{"formula": "amorphous InGaZnO₄ with a low mass density of 4.75 g cm⁻³", "case": "Ga atom (bonded to 4 O; 3.70 Å from the defect) at an O vacancy (charge 0; the missing O was bonded to 2 In, 1 Ga and 1 Zn; nearest metals Ga at 2.0 Å, Zn at 2.5 Å, In at 2.6 Å, In at 2.9 Å and Zn at 3.3 Å)", "xc": "LAK on r2SCAN geometries", "remark": "such values missed their lab check; a learned potential made the glass", "quadrupole coupling C_Q of ⁷¹Ga [MHz]": 20.3}